Computed values

[DFT-PBEsol] IrPt2B2 [C2/m, no. 12], (001) facet, 10.8 Å thick film: WF = 5.0 eV
[hybrid DFT (HSE06)] TiMo3, slab model of the (010) surface, thickness ≈ 9 Å, indexed as {110} in the underlying cubic cell, Ta substituted for the outermost Ti: calculated E_gap = 0.0 eV
[DFT (LDA)] Zr2Sn2S7Se [Pm, no. 6] (remark: doubtful: it includes the strain energy of another functional's geometry): E_f = -1.0 eV per atom
[DFT-PBEsol] SrMg2P2O8 [P-3, no. 147], (10-11) facet, 3.9 Å thick film: surface energy per unit area = 0.5 J m-2
[PET-OMat-S (machine-learned potential)] Pb4S2SeTe [C2/m, no. 12]: Voigt–Reuss–Hill shear modulus = 21.83 GPa, polycrystalline Young's modulus (Hill) = 56.73 GPa, isotropic Poisson ratio (VRH) = 0.299, polycrystalline P-wave velocity = 3.152 km s⁻¹, transverse wave speed cT in a polycrystalline solid = 1.687 km s⁻¹, elastic Debye temperature θD = 181.0 K
[rev-vdW-DF2] CaCuPtGe2 [I-4m2, no. 119], (100) facet, 8.4 Å thick film (remark: doubtful: it includes the strain energy of another functional's geometry): surface energy per unit area = 1.0 J m-2
[DFT (r2SCAN)] Ga5Al3P8 [Cm, no. 8], point defect S_P (site 4 of 8), 1 in every 16 substituted: calculated widest DOS gap near the Fermi level EF = 1.550 eV, calculated highest occupied to lowest unoccupied eigenvalue gap = 0.000 eV
[DD-PBE0] Ga4Al3N7 [Cm, no. 8], point defect B_Ga (site 4 of 4), 1 in every 8 substituted: calculated widest DOS gap near the Fermi level EF = 4.541 eV, calculated highest occupied to lowest unoccupied eigenvalue gap = 4.541 eV
[rVV10] InGaSSe [C2/m, no. 12], point defect Al_Ga, 1 in every 6 substituted: calculated widest DOS gap near the Fermi level EF = 0.842 eV, calculated highest occupied to lowest unoccupied eigenvalue gap = 0.842 eV
[DFT-PBEsol] Zr2Sn, (100) film, about 8 Å thick, with Pb for the outermost Sn: WF = 3.9 eV
[DFT (r2SCAN)] Cs2LiIrBr6 [P-3m1, no. 164], (11-20) facet, 14.9 Å thick film: electron affinity = 3.7 eV
[PET-OMAD-S (machine-learned potential)] Ti4C2AsP [P-6m2, no. 187], point defect Ti_i⁰, 32-atom cell, chemical potentials of the pure elements: formation energy E_f = 3.8 eV